DFT results

Q: What does r2SCAN+rVV10 give for a single sulfur atom on an unsupported h-BN monolayer missing one boron atom (remark: only between two bound sites, not for getting free; leaving the opening costs more)?
A: The zero-point-energy correction to the through-sheet barrier measured from the adsorption minimum is -0.01 eV.

Q: What does r2SCAN+rVV10 give for one Cl atom on free-standing graphene with a divacancy (remark: bonds of the sheet break open)?
A: The zero-point-energy correction to the through-sheet barrier measured from the adsorption minimum is 0.02 eV.